Simulation summary

According to DFT-r2SCAN, Pt2FeTi (space group #139) has an elastic tensor component C11 of 303 GPa, an elastic tensor component C12 of 193 GPa, an elastic tensor component C13 of 157 GPa, an elastic tensor component C33 of 351 GPa, an elastic tensor component C44 of 125 GPa and an elastic tensor component C66 of 177 GPa.

At the DFT-r2SCAN level, Zn2Ni7Ca3 (space group #166) shows an elastic tensor component C11 of 166 GPa, an elastic tensor component C12 of 75.2 GPa, an elastic tensor component C13 of 71.3 GPa, an elastic tensor component C33 of 198 GPa, an elastic tensor component C44 of 44.9 GPa and an elastic tensor component C14 of 8.3 GPa.

According to DFT-r2SCAN, Y4SiAsS2 (space group #10) has an elastic tensor component C11 of 149 GPa, an elastic tensor component C12 of 41.8 GPa, an elastic tensor component C13 of 50.7 GPa, an elastic tensor component C22 of 152 GPa, an elastic tensor component C23 of 53.8 GPa and an elastic tensor component C33 of 143 GPa.

According to r2SCAN+rVV10, C7H16F3NO3S (space group #2) has an elastic tensor component C44 of 1.7 GPa, an elastic tensor component C55 of 5.9 GPa, an elastic tensor component C66 of 4.5 GPa, an elastic tensor component C14 of 0.6 GPa, an elastic tensor component C15 of 0.9 GPa and an elastic tensor component C16 of 0.3 GPa.

At the r2SCAN+rVV10 level, MoCu2Se4 (space group #111) shows an elastic tensor component C11 of 98.3 GPa, an elastic tensor component C12 of 14.8 GPa, an elastic tensor component C13 of 9.5 GPa, an elastic tensor component C33 of 29.7 GPa, an elastic tensor component C44 of 9.1 GPa and an elastic tensor component C66 of 20.0 GPa.

At the DFT-r2SCAN level, Ga2Zn3Mg2 (space group #12) shows an elastic tensor component C44 of 12.3 GPa, an elastic tensor component C55 of 40.1 GPa, an elastic tensor component C66 of 14.8 GPa, an elastic tensor component C15 of -5.7 GPa, an elastic tensor component C25 of 23.0 GPa and an elastic tensor component C35 of -12.3 GPa.

According to DFT-r2SCAN, Ir3Zr5 (space group #193) has an elastic tensor component C11 of 257 GPa, an elastic tensor component C12 of 159 GPa, an elastic tensor component C13 of 122 GPa, an elastic tensor component C33 of 214 GPa and an elastic tensor component C44 of 48.5 GPa.

According to DFT-r2SCAN, GaSm3 (space group #221) has an elastic tensor component C11 of 80.9 GPa, an elastic tensor component C12 of 33.5 GPa and an elastic tensor component C44 of 30.9 GPa.

According to DFT-r2SCAN, CaCo2AsN (space group Cmcm) has an elastic tensor component C11 of 176 GPa, an elastic tensor component C12 of 69.0 GPa, an elastic tensor component C13 of 79.8 GPa, an elastic tensor component C22 of 189 GPa, an elastic tensor component C23 of 68.0 GPa and an elastic tensor component C33 of 213 GPa.

At the DFT-r2SCAN level, Ti6Bi7SrO24 (space group #1) shows an elastic tensor component C24 of -3.9 GPa, an elastic tensor component C25 of 0.1 GPa, an elastic tensor component C26 of -4.9 GPa, an elastic tensor component C34 of -0.6 GPa, an elastic tensor component C35 of -3.8 GPa and an elastic tensor component C36 of -0.3 GPa.

At the DFT-r2SCAN level, PdNiSi2 (space group #11) shows an elastic tensor component C11 of 272 GPa, an elastic tensor component C12 of 150 GPa, an elastic tensor component C13 of 111 GPa, an elastic tensor component C22 of 213 GPa, an elastic tensor component C23 of 152 GPa and an elastic tensor component C33 of 243 GPa.

According to DFT-r2SCAN, Sn3Ni7 (space group #12) has an elastic tensor component C11 of 232 GPa, an elastic tensor component C12 of 149 GPa, an elastic tensor component C13 of 117 GPa, an elastic tensor component C22 of 239 GPa, an elastic tensor component C23 of 134 GPa and an elastic tensor component C33 of 267 GPa.

At the r2SCAN+rVV10 level, ZnC8O4F4·4H2O (space group #2) shows an elastic tensor component C45 of 3.1 GPa, an elastic tensor component C46 of -2.2 GPa and an elastic tensor component C56 of -6.8 GPa.

At the DFT-r2SCAN level, V2SnO6 (space group #12) shows an elastic tensor component C11 of 240 GPa, an elastic tensor component C12 of 150 GPa, an elastic tensor component C13 of 121 GPa, an elastic tensor component C22 of 415 GPa, an elastic tensor component C23 of 106 GPa and an elastic tensor component C33 of 286 GPa.

At the r2SCAN+rVV10 level, C13H12N2O3 (space group #2) shows an elastic tensor component C11 of 16.7 GPa, an elastic tensor component C12 of 9.4 GPa, an elastic tensor component C13 of 11.6 GPa, an elastic tensor component C22 of 21.5 GPa, an elastic tensor component C23 of 11.1 GPa and an elastic tensor component C33 of 39.0 GPa.

At the DFT-r2SCAN level, InRh4Mg2Ge (space group #123) shows an elastic tensor component C11 of 288 GPa, an elastic tensor component C12 of 97.4 GPa, an elastic tensor component C13 of 118 GPa, an elastic tensor component C33 of 266 GPa, an elastic tensor component C44 of 93.6 GPa and an elastic tensor component C66 of 79.9 GPa.